We ran r2SCAN on HSE06 geometries on a copper–yttrium defect pair (Cuᵢ–Y(Hf)) in monoclinic HfO₂ (space group P2₁/c) (q = -1, S = 1/2, approximately C1 symmetry) (remark: this charge is never the stable one) and found that its net spin on all the Cu atoms is 0.27 electrons, its net spin on all the Hf atoms is 0.36 electrons, its net spin on all the O atoms is 0.37 electrons and its net spin on all the Y atoms is 0.00 electrons.